DFT results

* a free-standing (100) film of 6 cation layers cut from cubic (Fm-3m) HfO2, with 2 H2O taken up on each face per 25 Å² cell: HSE06 on r²SCAN+rVV10 geometries (remark: not checked against measurements; the film left that phase as it relaxed, and what it became depends on the search) excess energy per surface area (mean of both faces, relative to the crystal and free H2O at 0 K) -0.506 J/m², energy relative to the bulk monoclinic (P21/c) phase and free H2O at 0 K 103.5 meV per cation